In5NiV2 [P4/mbm] / LDA / calculated energy band gap 0.00 eV
Cu5(BO3)Se [C2/m] / r2SCAN+rVV10 / calculated energy band gap 1.55 eV
MnFeO3H [Pbcn] / r2SCAN+U+rVV10 / calculated energy band gap 0.94 eV
TiSn3O5 [P21/c] / r2SCAN+rVV10 / calculated energy band gap 1.43 eV